Computed values

According to RPBE at r²SCAN's lattice, Ge on the Y site adjacent to H in an interstitial position (Ge_Y–Hᵢ) in C-type Y₂O₃ (charge 0, C1 symmetry, local vibrational mode: the highest of 3, mainly a stretch of O-H) (remark: rough, as the stretch pulls hard on its neighbours) has a vibrational frequency in the harmonic approximation of 2991 1/cm.

According to r²SCAN+rVV10, a loss peak (mostly the antisymmetric deformation of CH3 bonded to N) in the infrared difference spectrum (after less before, reacting groups only, field normal to the surface, 20 cm-1 line width) of the step NMe2* + H* → HNMe2 (earlier: HNMe2 dissociates at a bond to H) on clean (110) surface of molybdenum (1.1 nm² cell) (remark: such values missed their lab check in r2SCAN+rVV10; the product may have lower forms) has a vibrational frequency in the harmonic approximation of 1476 1/cm.